DFT results

amorphous Ga₂O₃, O atom (neighbours Ga at 1.87 Å (which has 4 O), Ga at 1.93 Å (6 O), Ga at 1.94 Å (3 O); 2.72 Å from the defect) at an O vacancy with one H 3.0 Å away (charge -1; as H on metal; the missing O was bonded to 3 Ga; the metals nearest to the vacant site are Ga at 1.5 Å, Ga at 1.8 Å, Ga at 2.3 Å, Ga at 3.2 Å and Ga at 3.5 Å) / LAK ΔSCF on r²SCAN geometries (remark: not checked against measurements; a learned potential made the glass; metals trap two of the electrons; without the cell's charged background, about 0.2 eV higher per unit of positive charge) / core-level O 1s binding-energy shift (relative to its element's mean in the defect-free film) -0.14 eV
WSi₂ [I4/mmm], fluorine at an interstitial site, additional low-energy F_i geometry, neighbours Si ×1 and W ×2, nearest pristine-lattice Si site at 1.04 Å / r²SCAN+rVV10 on rescaled r²SCAN geometries (remark: not checked against measurements) / relative energy (above r2SCAN's most stable site, which has F next to 1 Si and 1 W; without zero-point energy) 0.09 eV
Si(100)-(2×1), with one F on each dimer atom, surface Si atom (bonded to F and 2 Si, and to C of the adsorbate; 1.4 Å below the adsorbate-free surface's top heavy atom) beside reacted CO2 (inserted into a surface Si-Si bond), coverage 0.85 per nm² / r²SCAN ΔSCF on r²SCAN+rVV10 geometries (remark: other products may be lower) / core-level Si 2p3/2 binding energy (from the vacuum level of the adsorbate-free surface, calibrated to one measured line) 106.99 eV / core-level Si 2p3/2 binding-energy shift (relative to the substrate's own line) 1.44 eV / initial-state part of the Si 2p3/2 shift (relative to the substrate's own line) 0.77 eV / final-state (screening) part of the Si 2p3/2 shift (relative to the substrate's own line) 0.67 eV
N₂O/Ir(111) (methylcyclopentadienyl precoverage 1.9 nm⁻²), lateral cell area: 1.61 nm² / r²SCAN+rVV10//rev-vdW-DF2 (remark: the same calculation in rev-vdW-DF2 missed its lab check on clean surfaces) / adsorption energy (negative if bound) -1.04 eV
Ru2Al3 [I4/mmm], free-standing 1.34 nm diameter [100] nanowire, 32 atoms per repeat, as Al19Ru13 / RPBE on rescaled r²SCAN geometries (remark: its moments gain little, and may vanish with more k-points; another spin state competes) / largest atomic magnetic moment 0.13 μB / lowest atomic magnetic moment (negative if opposed to the largest) 0.00 μB / net sum of the atomic magnetic moments (per 32-atom cell) 0.17 μB
bare monoclinic ZrO2(-111), I atom (in I3Ti; bonded to Ti, and to Zr of the surface) of reacted TiI4 (split into I3Ti (on O and Zr) and I (on Zr)), coverage 0.75 per nm² / r²SCAN on r²SCAN+rVV10 geometries (remark: other products may be lower) / Bader charge of I (ground state) -0.53 e / Bader charge of I (with the core hole, counting its charge) 0.08 e / adsorbate's gain of Bader electrons with the core hole (which overstates the charge transfer) 0.23
cyclo[C(CHCHO)CHCHCHCH] adsorbed on Rh(100) / optB88-vdW//rev-vdW-DF2 (remark: the same calculation in rev-vdW-DF2 missed its lab check) / adsorption energy (negative if bound) -4.70 eV / formation energy (against H2O(g), CH4(g) and H2(g)) 5.29 eV
amorphous oxide with a metal composition of In:Ga:Zn = 10:1:1, Zn atom (bonded to 4 O at 1.92 to 2.02 Å), quenched structure 6, no defects / DFT (r2SCAN) (remark: such values missed their lab check; a learned potential made the glass) / quadrupole coupling C_Q of ⁶⁷Zn -17.6 MHz / field-gradient asymmetry η 0.87
P at the coincidence interface of Ru(0001) with N-terminated WC-type TaN(0001), one solute atom per 1.01 nm², matched at 16:13 surface cells, rotated by 13.9°, TaN strained by 2.2% and 2.2% / DFT (r2SCAN) (remark: not checked against measurements; an idealized interface, with no sites tried inside the TaN; the fracture surfaces are metastable) / free-surface segregation energy from a substitutional site in bulk Ru (negative if bound) (solute on the Ru fracture surface) -2.61 eV
amorphous oxide with a metal composition of In:Ga:Zn = 5:1:3, O atom (bonded to 2 In and 2 Zn; 3.07 Å from the defect) at an O vacancy (charge 0; the missing O was bonded to 2 In and 2 Zn; nearest metals Zn at 1.5 Å, In at 1.9 Å, In at 2.0 Å, Zn at 2.9 Å and Zn at 3.5 Å) / DFT (r2SCAN) (remark: such values missed their lab check; a learned potential made the glass; the structure isn't a minimum in HSE06) / quadrupole coupling C_Q of ¹⁷O 4.39 MHz / field-gradient asymmetry η 0.26
bare (110)-oriented molybdenum surface, I atom (bonded to Ti, and to 3 Mo of the surface; one of 2 alike) of intact adsorbed TiI4, adsorption density 0.89 nm⁻² / PBEsol ΔSCF on r²SCAN+rVV10 geometries (remark: not checked against measurements; partly dissociated, with a bond stretched by over 18%; at best metastable, as a reacted form is lower) / core-level I 3d5/2 binding-energy shift (relative to I bonded to Ti in gaseous titanium tetraiodide, after adding the adsorbate-free surface's work function) -1.02 eV
hydroxylated bixbyite In2O3(111), with 3.4 bridging OH per nm², Hf atom (in Cl3Hf; bonded to 3 Cl, and to 3 O of the surface) of reacted HfCl4 (split into Cl3Hf (on In and O) and Cl (on In)), coverage 0.56 per nm² / HSE06 ΔSCF on r²SCAN+rVV10 geometries (remark: its lab check passed, but had no case like this; its calibration, in a metal, may not carry over; other products may be lower; less sure for a transition metal in a compound) / core-level Hf 4f7/2 binding energy (from the vacuum level of the adsorbate-free surface, calibrated to one measured line) 21.08 eV
O vacancy near the interface of SiO₂ on 4H-SiC, polar (0001)/(000-1) faces, 3.1 Å into the amorphous SiO2 from interface 1, the Si face, (0001), of 4H-SiC against SiO2, total charge 0, reaction: Si-Si + HF → Si-F + H-Si / RPBE (remark: one path at one site in one model; not checked against measurements) / energy of the initial state relative to the neutral site alone and HF in the gas 0.89 eV / energy of the transition state relative to the neutral site alone and HF in the gas 1.42 eV / energy of the final state relative to the neutral site alone and HF in the gas -0.86 eV
MgO, cobalt substituting for magnesium, N↑ − N↓ equivalent to 2 μB at q = +1 and 3 μB at q = 0, higher-lying local minimum at q = +1 / DD-r²SCAN (remark: a lower electronic state was found; the carrier changes its orbital on the way; such barriers missed their lab check, and real ones can be far lower) / Marcus capture barrier (hole capture at charge 0) 0.03 eV
amorphous indium gallium oxide with an atomic In:Ga ratio of 2:1, O atom (bonded to 1 In and 2 Ga; 3.15 Å from the defect) at an O vacancy (charge +2; the missing O was bonded to 2 In and 1 Ga; nearest metals Ga at 1.9 Å, In at 2.5 Å, In at 2.8 Å, In at 3.2 Å and In at 3.6 Å) / DFT (r2SCAN) (remark: not checked against measurements; a learned potential made the glass; includes a lasting rearrangement of the glass; without the cell's charged background, about 0.2 eV higher per unit of positive charge; with the core hole its sign may differ) / initial-state O 1s binding-energy shift (relative to its element's mean in the defect-free film) 0.05 eV / initial-state O 1s binding-energy shift (relative to the same atom without the defect) -0.15 eV
ZnSe, vacancy–nitrogen defect pair (V_Se–N_Se), q = -1 / DFT (r2SCAN) (remark: such values missed their lab check, which had only other elements) / initial-state Zn 2p binding-energy shift from the perfect crystal (one atom 4.2 Å from the defect's centre) -0.37 eV / initial-state Se 3d binding-energy shift from the perfect crystal (mean over 2 atoms 4.3 Å from the defect's centre) -0.33 eV / initial-state Se 3d binding-energy shift from the perfect crystal (mean over 2 atoms 4.4 Å from the defect's centre) -0.39 eV / initial-state Se 3d binding-energy shift from the perfect crystal (mean over 2 atoms 5.1 Å from the defect's centre, the lower in value of 2 sorts there) -0.37 eV / initial-state Se 3d binding-energy shift from the perfect crystal (mean over 2 atoms 5.1 Å from the defect's centre, the higher in value of 2 sorts there) -0.29 eV
wet-etch scission of the Si-O linkage of the low-k or silane-monolayer model cluster Si(C(CH₃)₃)(OH)₂-OSiH₃ by HF in the presence of H₃O⁺, extra explicit H2O: 3, etchant: 1 mol/L, preassociated, mechanism: associative / ωB97M-V/C-PCM//B3LYP-D4 (remark: this method missed its lab check) / Gibbs energy of the product complex relative to the separated reactants (25 °C) 7.6 kJ/mol
ZnO (P63mc) with Ti on 1.39% of the Zn sites (5.9×10²⁰ cm⁻³), periodic array of neutral dopants, at the undoped r2SCAN lattice / DFT (r2SCAN) (remark: not checked against measurements) / change from spin-orbit coupling in the Fermi level's depth in the band (undoped host with as many electrons in rigid bands) 0.001 eV
SiGe:Zn (F-43m, [Zn] = 1.5×10²¹ cm⁻³, 6.25% of the Si sublattice), ordered alloy, periodically repeated neutral dopants, lattice constants fixed at the undoped r2SCAN values, no SOC / LAK on r²SCAN geometries (remark: not checked against measurements) / Fermi level below the valence band edge (undoped host with as many holes in jellium) 0.655 eV
protonolysis reaction Nb(CH₃O)Cl₄(g) + CH₃OH(g) → Nb(CH₃O)₂Cl₃(g) + HCl(g) / ωB97X-D3(BJ) / activation entropy at 298 K and 1 bar (from separated reactants, singlet path) -171.0 J/(mol K) / zero-point contribution to the activation enthalpy (from separated reactants, singlet path) -8.0 kJ/mol
cubic Y₂O₃, silicon substituting for yttrium, at the Y site with 6 O neighbors (average distance 2.28 Å), spin moment 0 μB in the -1 charge state and 1 μB in the -2 charge state, with the -1 charge state in a metastable structure / DD-r²SCAN (remark: it has rearranged away from the named sites) / transition level above valence band (-1/-2) 5.50 eV / transition level below conduction band (-1/-2) 1.31 eV
bare tetragonal SrTiO3(001), SrO-ended, ordered monolayer of the thiol C4H10S (R-SH → RS* + H*, R = butyl, H* on a surface anion), 4.95 × 10¹⁴ molecules/cm², 3 per cell / rev-vdW-DF2 (remark: this kind of calculation missed its lab check; such tilts were far too large; protons moved, so the layer isn't quite the equation's product) / mean tilt of the tails from the surface normal 21.3 degrees
a shorted capacitor of tetragonal (P4mm) PbZr0.5Ti0.5O3 (001) between TiN(001) electrodes, 17 cation planes thick, ending in (Zr,Ti)O2, ordered alloy, rock-salt TiN strained to fit the film, abrupt single-domain model, planes counted from the interface that the polarization points away from / r²SCAN+rVV10 (remark: not checked against measurements; the electrode is strained by up to 5.5%) / out-of-plane polar cation-anion offset in cation plane 13 0.32 Å / out-of-plane polar cation-anion offset in cation plane 14 0.42 Å / out-of-plane polar cation-anion offset in cation plane 15 0.27 Å / out-of-plane polar cation-anion offset in cation plane 16 0.38 Å / out-of-plane polar cation-anion offset in cation plane 17 0.11 Å
In-site-doped InP (F-43m) with 6.1×10²⁰ Zr atoms per cm³ (3.12% of that sublattice), neutral dopant array, unrelaxed cell (undoped r2SCAN+rVV10 lattice), site symmetry -42m, SOC off / DFT (r2SCAN) (remark: the same calculation in HSE06 missed its lab check; another form is close in energy, and other methods may prefer it; dopant states pin the Fermi level, so the carrier count is an estimate) / rise of the absorption edge (undoped host with as many electrons in rigid bands) 0.209 eV / optical effective mass (undoped host with as many electrons in rigid bands) 0.123 m_e / unscreened plasma energy (undoped host with as many electrons in rigid bands) 0.371 eV
amorphous oxide with a metal composition of In:Ga:Zn = 2:3:1, O atom (bonded to 2 Ga and 1 Zn at 1.81 to 1.93 Å), quenched structure 7, no defects / DFT (r2SCAN) (remark: such values missed their lab check; a learned potential made the glass) / quadrupole coupling C_Q of ¹⁷O 4.59 MHz / field-gradient asymmetry η 0.70
polar orthorhombic HfO₂ [Pca2₁], iron at an interstitial site / DFT (r2SCAN) (remark: this charge state isn't settled) / distance from the Fe atom to its nearest neighbour, O (charge 0) 1.89 Å
amorphous oxide with a metal composition of In:Ga:Zn = 4:1:1, O atom (bonded to 4 In; 3.04 Å from the defect) at an O vacancy (charge 0; the missing O was bonded to 4 In; nearest metals In at 1.8 Å, In at 2.1 Å, In at 2.2 Å, In at 2.8 Å and In at 3.5 Å) / DFT (r2SCAN) (remark: such values missed their lab check; a learned potential made the glass; includes a lasting rearrangement of the glass) / quadrupole coupling C_Q of ¹⁷O 1.93 MHz / field-gradient asymmetry η 0.70
4H-SiC, vanadium substituting for silicon paired with a silicon-on-carbon antisite, 4H polytype, charge -1, spin 1, on the quasi-cubic site of C and the quasi-cubic site of Si, about C3v symmetry, nucleus: Si with 3 C at 1.88 to 1.89 Å and 1 Si at 2.17 Å, 3.78 Å from the atom with the most spin, mean of 3 alike / DD-PBE0 on HSE06 geometries / net spin on the atom (in its Voronoi cell) 0.009 electrons
amorphous In-Ga-Zn oxide (In:Ga:Zn = 1:4:1), O atom (neighbours Ga at 1.84 Å (which has 4 O), Ga at 1.90 Å (5 O), Ga at 1.91 Å (3 O); 2.96 Å from the defect) at an O vacancy (charge 0; the missing O was bonded to 1 In and 2 Ga; nearest metals Ga at 1.3 Å, Ga at 1.7 Å, In at 2.5 Å, Ga at 3.1 Å and Ga at 3.4 Å) / r²SCAN with half a core hole (remark: such values missed their lab check; a learned potential made the glass) / shift of the onset of the O K-edge absorption (relative to the same atom without the defect) -0.61 eV / shift of the centroid of the O K-edge absorption (relative to the same atom without the defect) -0.12 eV
cleavage of Si₂Cl₆* into SiCl₂SiCl₃* + Cl* on a NbSi₂(10-12) slab terminated by Si and pre-covered by 3.9 CH₃O per nm², lateral cell area: 1.53 nm² / optB88-vdW//rev-vdW-DF2 (remark: the same calculation in rev-vdW-DF2 missed its lab check on clean surfaces' barriers; the surface itself rearranges; the layer rearranges into a higher form than its reference, and a lower one may exist; an adsorbed state may be short-lived) / activation barrier from the adsorbed reactant 0.63 eV
a free-standing (010) film of 2 cation layers cut from polar orthorhombic (Pca21) Hf0.5Zr0.5O2, polar axis c, Hf and Zr in alternate planes, with 2 H2O taken up on each face per 27 Å² cell / r²SCAN on r²SCAN+rVV10 geometries (remark: the same calculation in r2SCAN+rVV10 missed its lab check) / surface energy (mean of both faces, relative to the crystal and free H2O at 0 K) -0.16 J/m²
amorphous Si₂N₂O with 1.7 × 10¹⁴ NH₂/cm², 3.4 × 10¹⁴ OH/cm² and 3.4 × 10¹⁴ NH/cm², etch step (*NH)(*O)Si(OH)2 + H2O(g) + H2O(g) → (*NH)Si(OH)3 + *OH + H2O(g) (H2O breaking the Si-O back bond, with a second H2O as the proton's relay; once the site has reacted with 1 H2O), four-coordinate Si site, Si-O = 1.62/1.63/1.66 Å and Si-N = 1.71 Å in the initial state, 1.66 Å bond dissociates, 1.18 nm² periodic cell / r²SCAN+rVV10 (remark: its edge-sharing tetrahedra may be unusually reactive; one patch of a glass that a learned potential made; one site of one small amorphous model; the surface is metastable, as it has a lower form) / highest occupied level of the slab (after the step, with any gaseous product gone, relative to vacuum) -5.29 eV / lowest unoccupied level of the slab (after the step, with any gaseous product gone, relative to vacuum) -0.89 eV / change in the cell's outward dipole (after the step, with any gaseous product gone, from the surface before the step) 0.02 e Å